Calculated properties

Within r2SCAN+rVV10, BaSbS2F (space group Pc) is found to have a formation energy of -1.99 eV/atom.

Cs3 S10 Sc3 Zr2 (space group Cm) was studied in hybrid DFT (HSE06), where its theoretical least direct gap equals 2.89 eV.

Within r2SCAN+D4, CdI2-type GeI2 (space group P-3m1) is found to have a holes' least distance to the next band, among the states near their edge of 0.85 eV, a hole mass in the lightest direction of 1.00 mₑ, a hole mass in the heaviest direction of 1.51 mₑ, a holes' distance to the next band at their edge of 0.99 eV and a mean electron mass within the layers of 0.25 mₑ.

α-ZrNI (space group Pmmn) was studied in derived from perturbation theory for the dielectric response (r2SCAN), where its largest principal refractive index equals 2.69 and its largest principal Born charge of Zr equals 6.43 e.

Mg3Ga2As4 (space group P-3m1) was studied in r2SCAN+rVV10, where its net magnetic moment equals 0.00 μB/atom.

Within DFT (r2SCAN), Pt3 Sb1 Sr1 (space group I4mm) is found to have a density of 12.49 g/cm³ and a states at Fermi level of 0.626 per eV per atom.

Within DFT-PBEsol, Ba1 F1 N3 (space group P6_3/mmc) (window: 80 400) is found to have a strongest Raman line between 80 and 400 cm⁻¹ of 122 cm⁻¹, a scattering efficiency of the strongest Raman line between 80 and 400 cm⁻¹ of 1462.7 10⁻⁹ per cm and steradian, a scattering efficiency of all the Raman lines between 80 and 400 cm⁻¹, longitudinal ones aside of 1494.6 10⁻⁹ per cm and steradian, a share of the strongest Raman line between 80 and 400 cm⁻¹ in the area of all above 50 cm⁻¹, longitudinal ones aside of 91 % and a highest vibration at Γ, without the longitudinal shift of 2206 cm⁻¹.

Within DFT-PBEsol, B2 Be2 Li1 (space group I4_1/amd) is found to have a formation energy of 0.20 eV/atom.

As measured, GaS (P63/mmc) has a band gap of 2.5 eV. 2H-GaS was studied in hybrid DFT (HSE06), where its theoretical band gap equals 2.40 eV.

Within DFT (r2SCAN), Ca1 Ge3 Pd1 (space group I4mm) is found to have a highest vibration at Γ, without the longitudinal shift of 230 cm⁻¹, a lowest optical vibration of 89 cm⁻¹ and a frequency of Ca in step with its own copies of 124 cm⁻¹.

Be1 F5 Mg1 Na1 (space group C2/c) was studied in hybrid DFT (HSE06), where its theoretical band gap equals 9.52 eV.

In the lab, CuAlTe2 (I-42d) shows a refractive index of 3.3 (chalcopyrite). CuAlTe2 (space group I-42d) was studied in r2SCAN, of the electrons alone, at long wavelengths, where its birefringence equals 0.007 and its refractive index equals 2.931.